DFT results

Within r2SCAN shifted to the HSE06 gap, Cu₂CdGeTe₂S₂ in Fmm2, No. 42 is found to have a computed onset above band gap of 0.15 eV, an onset of direct absorption at 10 per μm of 1.59 eV, a direct absorption at 589 nm of 19 per μm and an efficiency of an ideal solar cell 0.5 μm thick by direct absorption of 23.1 %.
Within r²SCAN, CrNi2B4 in Immm is found to have a states at the Fermi level of 0.33 per eV per atom.
HgIn4As4Se in R3m was studied in r2SCAN+rVV10, where its states at the Fermi level equals 0.001 per eV per atom.
La₈Au₂Si in C2/m, No. 12 was studied in r²SCAN, where its nearest neighbours (La–Au) equals 3.02 Å and its nearest neighbours (La–Si) equals 3.12 Å.